First-principles data

- Sc3NO3 (010) surface (#11), 7.8 Å slab: r2SCAN+D3(BJ)-ATM VBM depth below vacuum 4.58 eV
- Sn4GeSSe9 (Cm), sheet, 1 layer: r2SCAN+D3(BJ) (remark: doubtful) VBM depth below vacuum 6.20 eV
- NiBaO2, thin film exposing the (100) face, ~14 Å thick: HISS VBM depth below vacuum 5.18 eV
- Ga2SnTe (I-42d), (110) surface, 13.1 Å film: HLE16 VBM depth below vacuum 5.46 eV
- ordered HfS1.6Se0.4 (#12), two-dimensional (2D) nanosheet, 2 monolayers: HSE06+D3(BJ) VBM depth below vacuum 6.69 eV
- InSc2YN4 (110) surface (#74), 6.9 Å slab: HSE06 VBM depth below vacuum 4.25 eV
- ordered Sn0.5Ge0.5Sb2Te4 (#6), two-dimensional (2D) nanosheet, 1-layer slab: r2SCAN+D3(BJ) (remark: doubtful) VBM depth below vacuum 5.31 eV
- AuK5P2 (11-20) surface (#166), 5.6 Å slab: HSE06 VBM depth below vacuum 1.66 eV
- BiRuPb2O6 (001) surface (#14), 12.5 Å slab: r2SCAN (remark: not the ground state) VBM depth below vacuum 4.60 eV
- AlZnPS, thin film exposing the (11-20) face, film thickness ~13 Å, plane indexed on the ordered lattice, N replacing the outermost P atoms: sX-LDA VBM depth below vacuum 5.91 eV
- LuCsTe2 (11-20) surface (#166), 6.6 Å slab: r2SCAN VBM depth below vacuum 3.99 eV
- mercuric iodide, neutral V_Hg center in a sheet, 24-atom supercell: HSE06 (remark: doubtful) VBM depth below vacuum 6.85 eV
- Mo2WSSe5 (#8), two-dimensional (2D) nanosheet, 2 monolayers: HSE06+D3 (remark: doubtful) VBM depth below vacuum 5.81 eV
- InGa3BP5 (R3m), (11-20) surface, 5.7 Å film: PBEsol (remark: doubtful: the cells may differ in a second way, such as a distortion that only some of them made, so their differences needn't come from the stated change) VBM depth below vacuum 5.04 eV
- Sn2SrRb2Se4 (010) surface (#12), 6.3 Å slab: r2SCAN+D3(BJ)-ATM VBM depth below vacuum 4.53 eV
- In2ScYN4 (110) surface (#99), 9.4 Å slab: HSE12s VBM depth below vacuum 4.26 eV